First-principles data

Ag2MnI4 in P-42m by PBEsol+DMFT => largest long-lived d-shell local moment in the paramagnetic state 4.851 μB, largest instantaneous d-electron local moment 4.867 μB
MnPdO4, N substituting for O (next to 2 Mn and 1 Pd) in a sheet, 1 in 24 by r²SCAN+rVV10 (remark: not the ground state; doubtful) => net spin magnetic moment per cell 17 μB, max. atomic spin moment m_s 2.717 μB
YUBi2 in P4/mmm by DFT (LDA) => cell volume per atom 29.5 A^3/atom
HfSeHBr in R3m, 2D form, 3 layers by HSE06+D3(BJ) => calculated smallest valence-to-conduction band gap at the same k-point 0.448 eV, m_h* (harmonic average over directions) 0.505 m_e
Ga3MgBa in I-4m2, (100) surface, 13.5 Å film by HISS => workfunction 3.48 eV
Pt10InGa5 in P2/m by DFT-r2SCAN => average nearest-neighbor distance around Ga (CN = 12) 2.804 Å, average nearest-neighbor distance around In (CN = 12) 2.870 Å
Al4Co3Mn in P4/mmm, (110) surface, 6.0 Å film by WC => calculated band gap E_g 0.00 eV
Hf2Nb2Zn in I4/mmm, (110) surface, 9.4 Å film by DFT-r2SCAN => avg. NN distance r_NN 2.806 Å, distance between the top and bottom atomic planes of the slab 7.188 Å, shortest interatomic distance 2.702 Å
Sr2Ba2SeTe3 in Cmmm by DFT-r2SCAN => heat of formation -2.12 eV atom⁻¹
Bi3Sn2Au4 in C2/m, (100) surface, 11.8 Å film by PET-OMAD-S (machine-learned potential) => surface formation energy 0.34 J m⁻²
La2FePdO6 in R-3 by PET-OMat-S (machine-learned potential) (remark: not the ground state) => cell volume per atom 12.7 A^3/atom
W3MoGeSi7 in Imm2 by r²SCAN+SOC => near-Fermi-level density of states (DOS, window half-width ≈ 0.4 eV) 0.111 states/eV per atom
YB6 in Pm-3m by TM => near-Fermi-level density of states (DOS, window half-width ≈ 0.4 eV) 0.122 states/eV per atom
GaAlIn6As2Sb6 in Cm by DFT-PBEsol => cell volume per atom 31.6 A^3/atom
Ru4WV5 in P4/mmm by DFT-PBEsol => heat of formation -0.22 eV atom⁻¹
SnCo2Zr2 in Cmmm, (100) surface, 7.8 Å film by r²SCAN+rVV10 => workfunction 3.99 eV
SnTiS3Se in Cm, 2D form, 1 layer by r²SCAN+D3(BJ) (remark: doubtful) => ionisation energy 6.43 eV
Fe6Ge2P in P-62m, (10-10) surface, 21.8 Å film by DFT-r2SCAN => calculated band gap E_g 0.00 eV
VSiTe in P4/nmm, 2D form, 2 layers by rMS-RPBEl => workfunction 4.37 eV
Ba4AsSe2 in P21/m, neutral V_{As} defect, 28-atom cell by DFT-r2SCAN => near-Fermi-level density of states (DOS, window half-width ≈ 0.4 eV) 0.684 states/eV per atom
BaBi2F12 in P-1 by HSE06+D3(BJ) => calculated smallest valence-to-conduction band gap at the same k-point 4.888 eV
Al2Hf5CaN2 in P-1, far pair by PET-OMat-S (machine-learned potential) => pair interaction energy E_int (negative values indicate attraction) 0.071 eV
SrTa2O6 in Pnma, Hf substituting for Sr, 1 in 4 by DFT-HSE06 => calculated largest spacing between adjacent energy levels near the Fermi level 4.580 eV, calculated energy of the lowest unoccupied state relative to the highest occupied state 0.156 eV, net spin magnetic moment per cell 0.000 μB, max. atomic spin moment m_s 0.148 μB [experiment: undoped SrTa2O6 (orthorhombic, Pnma): band gap 4.4 eV]
ZrAg2RbCsTe4 in P2, neutral Ag_{Zr} defect, 36-atom cell by DFT-HSE06 => calculated largest spacing between adjacent energy levels near the Fermi level 1.680 eV, calculated energy of the lowest unoccupied state relative to the highest occupied state 0.236 eV, net spin magnetic moment per cell 3 μB, max. atomic spin moment m_s 0.397 μB
VSe2 in R3m, 2D form, 1 layer by rVV10 => ionisation energy 5.69 eV
MoTa in P4mm, neutral V_{Mo} defect (next to 9 Mo and 5 Ta), 24-atom cell by TASK => near-Fermi-level density of states (DOS, window half-width ≈ 0.4 eV) 0.801 states/eV per atom
TaTi3 in Imm2 by DFT-r2SCAN => heat of formation 0.07 eV atom⁻¹
Cu2GeSSe2 in Cmc21, (100) surface, 17.3 Å film by DFT-HSE06 => ionisation energy 5.47 eV
Ni8Pt3Fe3Mn2 in Pm, Ag_{Mn} defect (next to 1 Fe, 1 Mn, 8 Ni and 2 Pt), 1 in 4 by DFT-PBEsol => energy of substitution 0.85 eV
PtSrGe3 in I4mm, (100) surface, 4.5 Å film by DFT-r2SCAN => workfunction 4.06 eV
GaMn4Hf5 in P4/mmm, (110) surface, 6.7 Å film by HISS => near-Fermi-level density of states (DOS, window half-width ≈ 0.2 eV) 0.491 states/eV per atom, spin polarization near the Fermi level -9.59 %, max. atomic spin moment m_s 4.122 μB
Sn2Cu in Fm-3m by PET-OMAD-S (machine-learned potential) => heat of formation -0.01 eV atom⁻¹